First-principles data

Formula & Symmetry & Case & Method & Remark & Result \\
\hline
aqueous cleavage of the Si-O bond of Si(OH)2-O in the ring Si(OH)2O(Si(OH)2O)3 (a cluster model of SiO2) by H3PO4 & - & explicit solvation by 3 further H2O, 1 mol dm⁻³ etchant, by an associative mechanism & PBE0-D3(BJ)/SMD//B3LYP-D4 & this method missed its lab check; the change with temperature is unreliable & log10 of the Eyring rate constant per bond (s⁻¹) at 80 °C and 1 M etchant 1.6; log10 of the Eyring rate constant per bond (s⁻¹) at 160 °C and 1 M etchant 2.4 \\
F/W(110) at a coverage of 3.5 atoms/nm² & - & recoil ejection of F from the surface, outermost surface F, 2-fold coordinated to W, one run after a 5.498 eV kick straight out along the normal, lateral cell area 0.85 nm², 0 K & r2SCAN molecular dynamics & - & rise in potential energy 7.44 fs into the simulation 1.03 eV; rise in potential energy 16.12 fs into the simulation 2.47 eV; rise in potential energy 24.89 fs into the simulation 3.39 eV; rise in potential energy 37.8 fs into the simulation 4.11 eV; rise in potential energy 53.1 fs into the simulation 4.35 eV; rise in potential energy 67.26 fs into the simulation 4.43 eV \\
an extra K atom in amorphous SiOCN with 11% H & - & charge +1, mean over cells & HSE06 on r2SCAN geometries & not checked against measurements; the glass is a bond-switching model & diffusion barrier for 10 Å of travel starting at the global-minimum site 1.09 eV \\
a-ZrO$_2$ & - & one Ne atom & r2SCAN+rVV10 & not checked against measurements; a learned potential made the glass & E$_{sol}$ (most stable site, vs. free gas, < 0 if bound, median of 5 cells) 0.29 eV; median solution energy over 5 cells with zero-point correction (most favourable site in each, relative to the free gas, negative if bound) 0.32 eV \\
the gas-phase dissociative electron attachment e⁻ + ZnF(OH) → ZnF⁻ + OH & - & - & PBE0-D3(BJ)//ωB97X-D3(BJ) & not checked against measurements & thermochemical threshold E$_{th}$(0 K) 2.09 eV \\
a-Ta$_2$O$_5$ & - & reaction Ta-O + HF → Ta-F + H-O of one molecule with one Ta-O bond, reacted configuration for one typical 1.84 Å bond, starting first shell of attacked Ta: 6 O, of departing O: 2 Ta, starting angle at O 145° & r2SCAN+rVV10 & a learned potential made the glass; other bonds change too; the attacked bond doesn't fully break & attacked-Ta Bader charge 3.01 e; Bader charge on the leaving O atom -1.27 e; Bader charge of the fluorine from the molecule -0.70 e; AIM charge on the hydrogen atom being transferred 0.66 e \\
a 6-atom Ag cluster on bare GaN(10-10) & - & unreacted with the surface & r2SCAN+rVV10 & this method missed its lab check; a larger cell may hold a lower, longer shape & energy of the heaped or upright form less the flat-lying form 0.04 eV \\
hydroxylated α-cristobalite SiO$_2$(101) (single silanols, 4.9 OH/nm²) & - & surface O atom (bonded to Si, and to Hf of the adsorbate; 0.2 Å above the adsorbate-free surface's top heavy atom) beside the adsorbed product of the step O-H* + Hf(MeCp)2Me(OMe) → O-Hf(MeCp)2Me* + MeOH, areal coverage of 0.61 per square nanometer & r2SCAN on r2SCAN+rVV10 geometries & the product may have lower forms & ground-state partial charge on O from Bader analysis -1.48 e; Bader charge on O in the core-hole state, including the charge of the hole -0.84 e \\
rutile VO$_2$ & P4$_2$/mnm & - & rev-vdW-DF2 & has imaginary modes; open d shells are described poorly without a U & minimum O-O distance 2.588 Å; d$_{min}$(O-V) 1.917 Å; minimum V-V distance 2.829 Å \\
hexagonal HfI$_3$ & P6$_3$/mcm & cell and coordinates from the r²SCAN meta-GGA & LAK & without dispersion, so weakly bound layers or chains may lie too far apart & Sharvin conductance per unit area through the (0001) plane 0.176 ×10¹⁵ S/m²; Sharvin conductance per unit area through the (10-10) plane 0.0399 ×10¹⁵ S/m²; Sharvin conductance per unit area through the (11-20) plane 0.0395 ×10¹⁵ S/m²; Sharvin conductance per unit area through the (10-11) plane 0.137 ×10¹⁵ S/m² \\
a free-standing (100) film of 8 cation layers cut from tetragonal (P42/nmc) Hf0.5Zr0.5O2 & - & indexed on a 3.6 × 3.6 × 5.2 Å cell, Hf and Zr in alternate planes, 1×2 cell, bare & one-shot HSE06 on r2SCAN+rVV10 orbitals and geometries & not checked against measurements; the film left that phase as it relaxed, and what it became depends on the search; the k-mesh can miss a band edge & ionisation potential averaged over the two faces 6.73 eV; E$_{ea}$ averaged over the two sides 1.50 eV; theoretical energy gap (counting any surface states) 5.23 eV \\
fluorinated silica glass (SiOF) at 7 at.% F (simulated as Si$_{36}$F$_8$O$_{68}$) & - & reaction Si-O + HCl → Si-Cl + H-O of one molecule with one Si-O bond, lowest-lying among such bonds considered & r2SCAN on r2SCAN+rVV10 geometries & the same calculation in r2SCAN+rVV10 missed its lab check on reaction energies; the glass is a bond-switching model & ΔE$_{rxn}$ (vs. free molecule + empty glass, negative = favourable) -0.02 eV \\